Computed values

compound  symmetry  case  functional  r_min(Pd–P), charge state q = +1 [Å]  displacement of Pd from the lattice site in charge state +1 [Å]  r_min(Pd–P), charge state q = 0 [Å]  displacement of Pd from the lattice site in charge state 0 [Å]  r_min(Pd–P), charge state q = -2 [Å]  displacement of Pd from the lattice site in charge state -2 [Å]
ordered In0.5Al0.5P  P-4m2  Pd at the In position (PdIn)  r²SCAN  2.37  0.02  2.36  0.05  2.36  0.05